Relaxed structures from a DFT study of Cu on Al's site in GaAl3P4 (P-43m)

They can include metastable forms and reference structures, such as a clean host or a free molecule. Learned potentials proposed many of the starting structures, and made any amorphous part.

A periodic cell (Al17CuGa6P24), relaxed in DD-RSH-CAM with forces of up to 0.14 eV/Å left:
48
Lattice="-5.4726 -5.4726 5.4726 -5.4726 5.4726 5.4726 -5.4726 0 -10.9453" pbc="T T T"
P -6.836 -1.364 -9.563
P -9.564 -1.386 -6.82
P -6.936 1.343 -6.785
Al -8.184 -2.758 -5.463
Ga -5.435 0.011 -5.476
Ga -10.921 -5.437 -5.439
Ga -10.943 -0.032 -5.441
Al -8.247 2.758 -5.441
P -9.541 -4.079 -4.077
P -6.836 -1.366 -4.095
P -9.587 1.355 -4.069
Cu -10.901 -2.716 -2.749
Al -8.206 -0.014 -2.713
Al -2.728 -0.002 -2.724
Al -10.954 2.738 -2.718
Al -5.484 2.727 -2.741
P -6.83 -4.096 -1.361
P -9.539 -1.41 -1.357
P -4.092 -1.376 -1.361
P -12.304 1.356 -1.368
P -6.846 1.371 -1.366
P -9.558 4.105 -1.379
Al -8.185 -2.73 0.016
Ga -10.911 -0.029 -0.014
Ga -5.478 -0.007 0.004
Al -8.206 2.739 0.007
P -9.559 -4.096 1.384
P -12.312 -1.374 1.373
P -6.839 -1.37 1.394
P -9.568 1.37 1.376
P -4.115 1.369 1.378
P -6.841 4.097 1.384
Al -13.663 0.015 2.73
Al -8.21 0.001 2.745
Al -2.755 -0.01 2.722
Al -10.932 2.736 2.743
Al -5.48 -2.732 2.752
Al -5.474 2.734 2.753
P -6.846 -4.098 4.115
P -9.586 -1.377 4.089
P -6.842 1.361 4.121
P -4.118 4.109 4.117
Al -8.241 -2.748 5.46
Ga -10.937 0.001 5.482
Al -8.2 2.739 5.489
P -6.933 -1.379 6.835
P -9.576 1.387 6.862
Al -8.227 0.006 8.224

A periodic cell (Al17CuGa6P24, net moment 2 μB), relaxed in HSE06:
48
Lattice="-5.4726 -5.4726 5.4726 -5.4726 5.4726 5.4726 -5.4726 0 -10.9453" pbc="T T T"
P -6.844 -1.343 -9.561
Al -8.215 0.029 -8.197
P -9.575 -1.37 -6.838
P -6.88 1.448 -6.85
Al -8.183 -2.74 -5.492
Ga -5.475 0.048 -5.512
Al -8.238 2.744 -5.455
Ga -10.935 -5.426 -5.439
Ga -10.94 -0.042 -5.434
P -9.533 -4.041 -4.096
P -6.829 -1.356 -4.131
P -9.59 1.366 -4.092
P -12.31 -1.414 -4.032
Cu -10.951 -2.85 -2.765
Al -8.212 -0.016 -2.762
Al -13.688 -0.009 -2.714
Al -2.733 0 -2.733
Al -10.945 2.75 -2.737
Al -5.471 2.731 -2.735
P -9.589 -1.411 -1.417
P -4.102 -1.377 -1.374
P -12.3 1.367 -1.384
P -6.856 1.36 -1.38
P -9.572 4.127 -1.382
Al -8.212 -2.757 -0.02
Ga -10.957 -0.038 -0.033
Ga -5.482 -0.005 -0.007
Al -8.214 2.742 -0.01
P -9.577 1.351 1.345
P -9.571 -4.102 1.368
P -12.315 -1.375 1.372
P -6.857 -1.373 1.359
P -4.127 1.366 1.374
P -6.845 4.099 1.373
Al -5.478 -2.734 2.736
Al -13.673 0.023 2.719
Al -8.213 -0.003 2.736
Al -10.941 2.737 2.715
Al -5.485 2.733 2.757
P -6.846 -4.093 4.111
P -9.568 -1.376 4.113
P -6.849 1.347 4.13
P -12.298 1.368 4.098
P -4.125 4.116 4.124
Al -8.209 -2.75 5.499
Ga -10.938 -0.001 5.478
Al -8.203 2.745 5.487
P -9.568 1.369 6.853

A periodic cell (Al17CuGa6P24, net moment 2 μB), relaxed in DD-RSH-CAM with forces of up to 0.18 eV/Å left:
48
Lattice="-5.4726 -5.4726 5.4726 -5.4726 5.4726 5.4726 -5.4726 0 -10.9453" pbc="T T T"
P -6.849 -1.352 -9.563
Al -8.217 0.013 -8.184
P -6.886 1.394 -6.817
Ga -10.938 -5.456 -5.461
Al -8.194 -2.736 -5.497
Ga -5.497 0.015 -5.492
Al -8.232 2.73 -5.462
P -9.498 -4.1 -4.128
P -12.32 -1.383 -4.061
P -6.839 -1.378 -4.113
P -9.596 1.374 -4.099
P -4.1 1.358 -4.1
Cu -10.987 -2.831 -2.776
Al -8.193 0.017 -2.78
Al -5.479 -2.734 -2.736
Al -2.732 -0.001 -2.729
Al -10.946 2.745 -2.742
P -4.098 -1.379 -1.376
P -12.319 1.376 -1.399
P -6.849 1.379 -1.38
P -9.578 4.113 -1.383
P -9.499 -1.319 -1.321
Al -8.189 -2.779 0.013
Ga -10.989 0 -0.007
Ga -5.47 0.003 -0.006
Al -8.222 2.746 -0.015
P -12.316 -1.392 1.376
P -6.849 -1.367 1.373
P -9.577 1.372 1.364
P -4.107 1.37 1.375
P -6.852 4.089 1.377
Al -10.926 -2.738 2.734
Al -5.476 -2.745 2.742
Al -13.67 -0.006 2.722
Al -8.216 0.002 2.737
Al -5.474 2.733 2.744
P -6.852 -4.093 4.113
P -9.569 -1.373 4.103
P -4.119 -1.375 4.103
P -12.308 1.359 4.095
P -6.851 1.37 4.102
Al -8.204 -2.724 5.496
Ga -10.943 -0.008 5.48
Ga -5.505 -0.024 5.494
Al -8.204 2.743 5.48
P -9.577 1.381 6.843
Al -8.218 -0.004 8.194
P -9.576 -1.369 9.572
